clean C54-TiSi₂(001), surface Ti atom (bonded to 5 Si, and to 2 C of the adsorbate; level with the adsorbate-free surface's top heavy atom) beside intact adsorbed Mo(CO)6, coverage 0.64 per nm² / r²SCAN on r²SCAN+rVV10 geometries (remark: the thin slab distorts; the surface is metastable, as it has a lower form; at best metastable, as a reacted form is lower) / Bader charge of Ti (ground state) 1.40 e / Bader charge of Ti (with the core hole, counting its charge) 1.00 e
a-GaZnO (Ga:Zn = 1:1), random O atom, defect-free / r²SCAN with a full core hole (remark: such values missed their lab check; a learned potential made the glass) / onset of the O K-edge absorption (where the cross-section reaches 0.25 Mb, with 1 eV broadening, calibrated to ZnO's measured peak, mean over 64 sites) 532.47 eV / onset of the O K-edge absorption (where the cross-section reaches 0.25 Mb, with 1 eV broadening, calibrated to ZnO's measured peak, lowest of 64 sites) 531.66 eV / onset of the O K-edge absorption (where the cross-section reaches 0.25 Mb, with 1 eV broadening, calibrated to ZnO's measured peak, highest of 64 sites) 533.22 eV / scatter (1σ) of the onset of the O K-edge absorption (over 64 sites) 0.34 eV / onset of the O K-edge absorption (where the cross-section reaches 0.25 Mb, with 1 eV broadening, calibrated to ZnO's measured peak, mean over the 27 sites where it's bonded to 2 Ga and 1 Zn) 532.55 eV / onset of the O K-edge absorption (where the cross-section reaches 0.25 Mb, with 1 eV broadening, calibrated to ZnO's measured peak, mean over the 5 sites where it's bonded to 2 Ga and 2 Zn) 532.63 eV
acidic Sn–N hydrolysis of Sn(OH)₃-NHSn(OH)₃ (oxidized Sn nitride surface cluster) with H₃O⁺(aq), 3 further explicit waters, etchant at 1 mol/L, hydrolysis / LC-ωPBE-D3(BJ)/SMD//B3LYP-D4 (remark: this method missed its lab check; the change with temperature is unreliable; rough, as its top isn't a saddle; the metal has fewer neighbors than in many solids, so may react far more easily than its film; the metal may hold too few waters; ωB97M-V's barriers on metals are below measured ones; forms with a further bridge, which can be much lower, were left out) / log10 of the Eyring rate per bond in s⁻¹ (80 °C, 1 mol/L of etchant) 2.8 / log10 of the Eyring rate per bond in s⁻¹ (160 °C, 1 mol/L of etchant) 4.6
bare β-Si3N4(0001), N atom (in C8H19N2Si; bonded to C and Si, and to Si of the surface; N-C 1.53 Å, N-Si 1.84 Å, N-surface Si 1.77 Å) of reacted SiH2(NHtBu)2 (split into C8H19N2Si (on N and Si), H (on Si) and 2 × H (on N)), coverage 0.67 per nm² / HSE06 ΔSCF on r²SCAN+rVV10 geometries (remark: its lab check passed, but had no case like this; the surface is metastable, as it has a lower form; other products may be lower) / core-level N 1s binding energy (from the vacuum level of the adsorbate-free surface, calibrated to one measured line) 403.36 eV / core-level N 1s binding-energy shift (relative to the substrate's own line) 0.70 eV
aqueous NH₃-assisted hydrolysis intermediate for Si-O bond scission in the SiO₂ model cluster Si(OH)F₂-OSi(OH)₃, 3 further explicit waters, etchant at 1 mol/L, associative path; at this point: adduct / B3LYP-D4/C-PCM / Si-O distance (bond to the leaving group) 1.662 Å
Mo substituting for Si at the (101) twin boundary in MnP-type NiSi, one solute atom per 1.01 nm² / RPBE (remark: not checked against measurements) / segregation energy from a substitutional site in bulk NiSi (negative if bound) (most stable site) -1.10 eV
4H-SiC(0001), with one OH on each top Si atom, ordered monolayer of the silanetriol C12H25F3O3Si (O-H* + R-Si(OH)3 → O-Si(OH)2R* + H2O, R = 12,12,12-trifluorododecyl), 4.88 molecules per nm², 2 per cell / rev-vdW-DF2 (remark: not checked against measurements; on the hexagonally stacked one of this polytype's two terraces; the silanes aren't cross-linked) / reaction energy per molecule (from the uncoated surface and the gas, negative if favourable) -0.66 eV / reaction energy per area (from the uncoated surface and the gas, negative if favourable) -3.2 eV/nm²
fluorinated (1̄11)-oriented slab of monoclinic ZrO₂ with 18.0 × 10¹⁴ fluorine atoms per cm², reaction Zr* + 4 F* + 2 CO(g) → Zr vacancy + ZrF4(CO)2(g) at a top Zr atom (originally bonded to 6 F; already out on the surface, 6.4 Å from its lattice site), in a rebuilt form of the surface, 1.33 nm² cell / RPBE//r²SCAN+rVV10 (remark: not checked against measurements; the surface has many rebuilt forms, and lower ones may exist; the surface is metastable, as it has a lower form) / overall reaction energy per atom removed 0.76 eV